Task: estimate the r²SCAN result for the (010) surface of Cd3ZnTe4 (Cm) (9.0 Å film) (remark: doubtful: it includes the strain energy of another functional's geometry).
Answer: E_surf 0.2 J/m²

Q: What does PET-OMat-S (machine-learned potential) give for wurtzite boron nitride(11-20) surface (t_film = 6.4 Å)?
A: The E_surf is 2.3 J/m².

Task: estimate the RPBE result for trigonal In1 N3 Sc2(10-10) surface (P-3m1) (t_film = 8.4 Å) (remark: doubtful: it includes the strain energy of another functional's geometry).
Answer: E_surf 2.6 J/m²

Q: What does DFT-LDA give for the (010) surface of MoSi2C3 (Imm2) (14.5 Å film) (remark: doubtful: it includes the strain energy of another functional's geometry)?
A: The E_surf is 1.7 J/m².

Q: What does MACE-MPA-0 (machine-learned potential) give for monoclinic ordered Ga0.75Al0.25Sb(0 1 0) surface (Cm) (t_film = 4.3 Å)?
A: The E_surf is 0.4 J/m².

Task: estimate the LAK result for rhombohedral Se2 Sn1 Sr1(11-20) surface (R-3m) (t_film = 8.8 Å) (remark: doubtful: it includes the strain energy of another functional's geometry).
Answer: E_surf 0.4 J/m²

Task: estimate the r²SCAN result for the (001) surface of ZnAs (Pbca) (7.6 Å film) (remark: doubtful: it includes the strain energy of another functional's geometry).
Answer: E_surf 0.5 J/m²

Q: What does GGA-PBEsol give for orthorhombic B2 Co1 Fe1(0 1 0) surface (Pmc21) (t_film = 7.8 Å)?
A: The E_surf is 3.5 J/m².